Computed values

formula & symmetry & case & functional & remark & E$_{f}$ [eV] \\
\hline
Ca$_{2}$ZnGa$_{4}$Al$_{3}$ & P$\bar{4}$m2 & Ga$_{i}^{0}$, 30-atom simulation cell, with respect to the elemental phases & HSE06 & doubtful: it includes the strain energy of another functional's geometry & 2.5 \\
dizirconium carbide & P$\bar{3}$m1 & Zr$_{i}^{0}$, supercell size: 27 atoms, chemical potential limit: C-rich & rev-vdW-DF2 & doubtful: it includes the strain energy of another functional's geometry & 5.5 \\
Rb$_{3}$VCO$_{8}$ & Cm & v$_{O}^{0}$ (site 5 of 6), 26-atom simulation cell, with respect to the elemental phases & r2SCAN & - & 0.1 \\
V$_{12}$Al$_{3}$Ge & Pmmm & neutral antisite vanadium on the Al sublattice (site 2 of 2), 32-atom simulation cell, with respect to the elemental phases & r2SCAN+SOC & - & 0.3 \\
RuPtZnAl & F$\bar{4}$3m & V$_{Al}^{0}$, 32-atom simulation cell, with respect to the elemental phases & HSE06 & doubtful: it includes the strain energy of another functional's geometry & 4.9 \\
cubic spinel copper chromite & - & Cu$_{Cr}^{0}$, 28-atom simulation cell, with respect to the elemental phases & r2SCAN & doubtful & 4.2 \\
Hf3SiO8 & P-43m & neutral O vacancy (3-fold site), 48-atom cell, from the pure elements & MACE-MPA-0 (machine-learned potential) & - & 4.9 \\
Bi2InO4F & C2/m & neutral O vacancy (4-fold site), 24-atom cell, from the pure elements & MACE-MPA-0 (machine-learned potential) & - & 3.9 \\
Ba$_{2}$InTe$_{4}$ & P2$_{1}$/m & In$_{Te}^{0}$ (site 2 of 3), 28-atom simulation cell, with respect to the elemental phases & PBEsol & doubtful: the k-mesh, or the interpolation on it, may be too coarse & 1.8 \\
ordered Mg$_{0.5}$Zn$_{0.5}$Ga$_{2}$O$_{4}$ & C2/m & V$_{O}^{0}$ (next to 3 Ga and 1 Mg), 28-atom simulation cell, with respect to the elemental phases & PBEsol & - & 5.1 \\
Li$_{5}$CuO$_{4}$ & C2/m & Li$_{Cu}^{0}$, 40-atom simulation cell, with respect to the elemental phases & SevenNet-0 (machine-learned potential) & - & 0.1 \\
Mg$_{3}$Pt$_{2}$PdGa$_{3}$ & P31m & Ga$_{Pt}^{0}$, 27-atom simulation cell, with respect to the elemental phases & r2SCAN+D3(BJ)-ATM & - & 1.7 \\
Sc$_{2}$FeAu & P4/mmm & V$_{Sc}^{0}$, 32-atom simulation cell, with respect to the elemental phases & r2SCAN & - & 3.2 \\
MnB2TiO6 & R-3 & neutral Ti-on-Mn antisite, 40-atom cell, from the pure elements & SCAN+rVV10 & doubtful: it includes the strain energy of another functional's geometry & -1.4 \\
Mo$_{5}$RuPtAl & Pmm2 & Pt$_{Mo}^{0}$ (site 3 of 3), 32-atom simulation cell, with respect to the elemental phases & r2SCAN & - & 0.8 \\
KCu$_{3}$Se$_{2}$ & C2/m & K$_{i}^{0}$, 36-atom simulation cell, with respect to the elemental phases & rVV10 & doubtful: it includes the strain energy of another functional's geometry & 1.7 \\